* Nb<sub>5</sub>Ru<sub>6</sub>Pt [Immm]: OFR2 calculated band gap E<sub>g</sub> 0.00 eV
* SrPd<sub>4</sub>In [F-43m], Co<sub>Pd</sub>, site fraction 1/16: PBEsol density of states within about 0.4 eV of the Fermi energy 0.548 states/eV per atom, degree of spin polarisation around E<sub>F</sub> -23.68 %, net spin magnetisation per cell 2.176 Bohr magnetons, highest spin magnetic moment among all atomic sites 1.712 Bohr magnetons
* Ba<sub>3</sub>Cu<sub>4</sub>P<sub>4</sub> [P-3m1], neutral V<sub>P</sub> (4-fold site), periodic cell with 33 atoms: HSEsol density of states within about 0.4 eV of the Fermi energy 0.179 states/eV per atom
* YHfP<sub>2</sub> [R-3m], (11-20) facet, t<sub>film</sub> = 5.7 Å: r2SCAN calculated band gap E<sub>g</sub> 0.00 eV
* In<sub>3</sub>AlO<sub>6</sub> [P-6m2], (11-20) facet, t<sub>film</sub> = 5.1 Å: LDA (remark: doubtful: it includes the strain energy of another functional's geometry) E<sub>surf</sub> 1.49 J/m2
* AgBi3O4Br2 [Amm2]: HSE06 (remark: doubtful: it includes the strain energy of another functional's geometry) ΔH<sub>f</sub> -1.00 eV atom⁻¹
* Zr<sub>3</sub>Mn<sub>3</sub>Ge<sub>2</sub>Si, slab model of the (10-10) surface, ~11 Å thick, indexed on the ordered crystal's axes: vdW-DF2 density of states within about 0.2 eV of the Fermi energy 0.853 states/eV per atom, degree of spin polarisation around E<sub>F</sub> -15.26 %, highest spin magnetic moment among all atomic sites 2.925 Bohr magnetons
* Ti<sub>2</sub>IrSi<sub>2</sub> [C2/m], (010) facet, t<sub>film</sub> = 5.8 Å: r2SCAN E<sub>surf</sub> 2.43 J/m2
* NbMnIrAl [F-43m], (110) facet, t<sub>film</sub> = 10.7 Å: HISS (remark: doubtful) calculated band gap E<sub>g</sub> 0.45 eV
* Si<sub>3</sub>GeS<sub>4</sub> [C2]: LDA (remark: doubtful: it includes the strain energy of another functional's geometry) enthalpy of mixing ΔH<sub>mix</sub> from the Imma end members SiS and GeS 1.471 meV/atom
* Hf<sub>2</sub>InB<sub>2</sub> [Cmmm]: LDA (remark: doubtful: it includes the strain energy of another functional's geometry) ΔH<sub>f</sub> -0.67 eV atom⁻¹
* V<sub>2</sub>Pd [Fd-3m], neutral vanadium-on-palladium antisite, 24-atom host supercell, V-rich regime: PBEsol E<sub>f</sub> 0.32 eV
* W<sub>3</sub>Mo<sub>13</sub> [Amm2], neutral V<sub>Mo</sub> (site 2 of 7), periodic cell with 32 atoms: r2SCAN (remark: doubtful) density of states within about 0.4 eV of the Fermi energy 0.549 states/eV per atom
* CrAl<sub>2</sub>, slab model of the (001) surface, ≈12 Å thick, Al → In substitution at the outermost Al sites: PBEsol density of states within about 0.2 eV of the Fermi energy 0.712 states/eV per atom, degree of spin polarisation around E<sub>F</sub> 12.34 %, highest spin magnetic moment among all atomic sites 2.754 Bohr magnetons
* TiCo [Pm-3m], Fe<sub>Co</sub>, site fraction 1/16: r2SCAN density of states within about 0.4 eV of the Fermi energy 0.601 states/eV per atom, degree of spin polarisation around E<sub>F</sub> 61.99 %, net spin magnetisation per cell 13.16 Bohr magnetons, highest spin magnetic moment among all atomic sites 1.442 Bohr magnetons
* Sr<sub>4</sub>CaTe<sub>5</sub> [I4/mmm], (110) facet, t<sub>film</sub> = 13.1 Å: LDA E<sub>vac</sub> − E<sub>CBM</sub> 2.54 eV
* Ti2AlC MAX phase [P63/mmc], O substituting for C, 1 in 8: MS0 density of states within about 0.4 eV of the Fermi energy 0.386 states/eV per atom
* BaPtPd<sub>2</sub>Ga<sub>4</sub> [R-3m], In<sub>Ga</sub> (13-fold site), site fraction 1/16: r2SCAN unit-cell edge length a 4.324 Å, c-axis length 29.49 Å, doped-site bond distance d<sub>avg</sub>, averaged over the 13 nearest neighbours 2.921 Å, atomic volume change ΔΩ/Ω<sub>0</sub> 1.097 %
* BaAl2Sn2 [P4/nmm], (100) surface, 5.1 Å film: PBEsol E<sub>surf</sub> 0.59 J/m2
* MgAsTe<sub>2</sub>Br [C2/m]: GAM (remark: doubtful: the gap is so narrow that the bands may be inverted) harmonic mean of the directional hole effective masses 0.508 m_e
* IrCo<sub>5</sub>Ni [I4mm], (100) facet, t<sub>film</sub> = 5.1 Å: PBEsol (remark: doubtful: the cells may differ in a second way, such as a distortion that only some of them made, so their differences needn't come from the stated change) E<sub>surf</sub> 2.77 J/m2
* KCuTe [P-6m2], neutral V<sub>Cu</sub>, periodic cell with 24 atoms: r2SCAN average outward displacement of the defect's nearest neighbors -0.009 Å, maximum atomic displacement in the host lattice 0.097 Å
* CsRhSe<sub>2</sub> [P-3m1], (11-20) facet, t<sub>film</sub> = 5.8 Å: HISS calculated band gap E<sub>g</sub> 0.28 eV
* Mg2Rh3In [P4/mmm], (110) surface, 8.9 Å film: rev-vdW-DF2 (remark: doubtful: it includes the strain energy of another functional's geometry) E<sub>surf</sub> 1.67 J/m2